DFT results

We ran PET-MAD-S 1.6 (machine-learned potential) on Ga₃In₂As₂N₃ in C2 and found that its mean atomic volume is 17 Å³ per atom. When SnSi₄C₃Ge₂ in R3m is calculated with SevenNet-l3i5 (machine-learned potential) (remark: doubtful: it relaxed to a cell whose proportions differ from the given one's by over 8%), the formation energy per atom is 0.3 eV per atom. We ran PBEsol on a Va_C× center in TaHfC₂ in R3̄m (cell size N_atoms = 28) and found that its mean radial shift ⟨Δr⟩ of the defect's first neighbours (negative if inward) is 0.079 angstrom and its maximum atomic displacement in the host lattice is 0.097 angstrom. We ran PBE on AlGaAg₂O₄ (112̄0) in P3̄m1 (thickness t = 6.0 Å) and found that its calculated direct gap Eg,dir is 1.264 eV. When Pt₃Te₂Se₄ in C2/m is calculated with vdW-DF-C09 (remark: doubtful: it includes the strain energy of another functional's geometry), the formation energy per atom is -0.3 eV per atom. When the (010) surface of FeAsS in P21/c (14.0 Å film) is calculated with PBEsol (remark: doubtful: the gap is so narrow that the bands may be crossed or inverted), the calculated band gap is 0.0 eV. In the lab, bulk FeAsS (P21/c) shows a band gap of 0.78 eV. We ran PBEsol on the (010) surface of NbVO5 in Cm (7.4 Å film) and found that its calculated band gap is 1.9 eV. We ran HSE06@PBE on SnBaS₂ (010) in P2₁/c (thickness t = 12.0 Å) and found that its ionization energy is 4.1 eV.